First-principles data

Within PBE0-D3(BJ)//ωB97X-D3(BJ), the product complex of the gas-phase ligand exchange SiH2I2 + In(CH3)3 → SiHI2CH3 + InH(CH3)2 (singlet) (remark: not checked against measurements) is found to have an enthalpy at 298 K relative to the separated reactants of -66.0 kJ/mol.

Within ωB97M-V//ωB97X-D3(BJ), the product complex of the gas-phase ligand exchange Ga(CH3)3 + Al(N(CH3)2)3 → Ga(N(CH3)2)(CH3)2 + Al(N(CH3)2)2(CH3) (spin-zero state) (remark: not checked against measurements) is found to have an enthalpy at 298 K relative to the separated reactants of -196.8 kJ/mol.